{"compound": "a-InGaZnO4 model prepared by cooling at 270 K/ps", "system": "O atom (neighbours Ga at 1.92 Å (which has 4 O), Zn at 2.16 Å (4 O), In at 2.16 Å (6 O), In at 2.23 Å (5 O); 1.53 Å from the defect) at an O vacancy (charge +2; the missing O was bonded to 1 In and 2 Ga; nearest metals Ga at 2.0 Å, In at 2.1 Å, In at 2.8 Å, Ga at 3.0 Å and Ga at 3.1 Å), broadening = 1 eV, energy calibrated to expt. ZnO peak", "method": "r²SCAN with half a core hole", "remark": "such values missed their lab check; a learned potential made the glass", "O K-edge absorption threshold (taken at a cross-section of 0.25 Mb) [eV]": 532.13, "O K-edge absorption centroid position in the 528–548 eV window [eV]": 538.27, "position of the 1st of 2 absorption peaks at the O K edge [eV]": 534.4, "O K-edge XAS peak position (peak 2 of 2) [eV]": 538.1}